Compound  Space group  System  Theory  Remark  Result  observed
hexagonal ordered Hf$_{0.5}$Zr$_{0.5}$  P$\bar{6}$m2  at 4.5 gigapascals  DFT (PBEsol)  doubtful  Fermi-surface average of v$_{F}$ 3.058 10⁵ m/s  -
tetragonal AgCuAl$_{2}$  P4mm  -  DFT-LDA  doubtful  Fermi-surface average of v$_{F}$ 8.893 10⁵ m/s  -
hexagonal ordered Si$_{0.5}$Ge$_{0.5}$  P6$_{3}$/mmc  -  DFT (PBE)  -  Fermi-surface average of v$_{F}$ 11.68 10⁵ m/s; energy difference ΔE with respect to the I$\bar{4}$m2 phase 30.21 meV per atom  -
Heusler FeCo$_{2}$In  -  biaxial ε$_{∥}$ = +3%, (001) plane  DFT (r2SCAN)  -  Fermi-surface average of v$_{F}$ 3.947 10⁵ m/s; max. atomic spin moment m$_{s}$ 3.007 μB  -
hexagonal TaZrN$_{2}$  P$\bar{6}$m2  keeping the HfZrN$_{2}$ lattice  DFT (PBE)  doubtful  Fermi-surface average of v$_{F}$ 4.328 10⁵ m/s  -
SnVGe2  Pmm2  -  DFT (PBEsol)  doubtful  Fermi-surface average of v$_{F}$ 2.487 10⁵ m/s  -
trigonal HfMoN$_{2}$  P$\bar{3}$m1  -  DFT (r2SCAN)  -  Fermi-surface average of v$_{F}$ 4.076 10⁵ m/s  -
B2 IrAl  Pm-3m  -  DFT-LDA  -  Fermi-surface average of v$_{F}$ 4.434 10⁵ m/s  -
orthorhombic Mn$_{2}$FeCo  Pmmm  -  DFT-LDA  -  Fermi-surface average of v$_{F}$ 2.207 10⁵ m/s; spin polarization P close to the Fermi level 24.93 %; max. atomic spin moment m$_{s}$ 2.170 μB  -
hexagonal LiPb  P$\bar{6}$m2  -  revTPSS  doubtful  Fermi-surface average of v$_{F}$ 11.24 10⁵ m/s  -
hexagonal hafnium nitride  P6$_{3}$/mmc  uniaxial strain ε = +0.8% along [0001]  DFT (r2SCAN)  doubtful  Fermi-surface average of v$_{F}$ 6.819 10⁵ m/s  -
tetragonal IrRh$_{2}$Al  P4/mmm  -  DFT (PBEsol)  -  Fermi-surface average of v$_{F}$ 3.702 10⁵ m/s; G$_{VRH}$ 131.6 GPa; modulus of elasticity (Hill average) 338.2 GPa; elastic modulus C$_{11}$ 488.7 GPa; elastic modulus C$_{12}$ 121.0 GPa; elastic modulus C$_{13}$ 200.6 GPa  -
cubic WAl$_{2}$  Fm$\bar{3}$m  keeping the TaAl$_{2}$ lattice  revTPSS  -  Fermi-surface average of v$_{F}$ 3.553 10⁵ m/s  -
NiH  Fm-3m  -  WC  -  Fermi-surface average of v$_{F}$ 4.091 10⁵ m/s  -
cubic europium telluride  Fm$\bar{3}$m  -  DFT (PBEsol)  -  Fermi-surface average of v$_{F}$ 1.567 10⁵ m/s; max. atomic spin moment m$_{s}$ 6.598 μB  ordered moment 6.94 μB (NaCl type, for Eu, extrapolated to 0 K)
rhombohedral Ba$_{2}$C  R$\bar{3}$m  keeping the Ba$_{2}$N lattice  rSCAN  -  Fermi-surface average of v$_{F}$ 1.745 10⁵ m/s  -
cubic rhenium trioxide  -  -  DFT (PBEsol)  -  Fermi-surface average of v$_{F}$ 8.620 10⁵ m/s  -
B2 cobalt aluminide  Pm$\bar{3}$m  at 10 gigapascals  DFT (PBE)  doubtful  Fermi-surface average of v$_{F}$ 3.108 10⁵ m/s  -
trigonal IrAgCu  P3m1  -  DFT (r2SCAN)  doubtful  Fermi-surface average of v$_{F}$ 4.068 10⁵ m/s  -
MoZrN2  P-6m2  on the lattice of HfZrN2  DFT (PBEsol)  doubtful  Fermi-surface average of v$_{F}$ 3.167 10⁵ m/s  -
InAlSb2  Cm  -  DFT (r2SCAN)  doubtful  Fermi-surface average of v$_{F}$ 8.913 10⁵ m/s  -
tetragonal NaSb  P4/mmm  -  DFT (PBEsol)  -  Fermi-surface average of v$_{F}$ 10.78 10⁵ m/s  -
hexagonal AuCd  P$\bar{6}$m2  -  DFT (PBE)  doubtful  Fermi-surface average of v$_{F}$ 11.75 10⁵ m/s  -
tetragonal AgNiCu$_{2}$  P4mm  -  RPBE  -  Fermi-surface average of v$_{F}$ 5.212 10⁵ m/s  -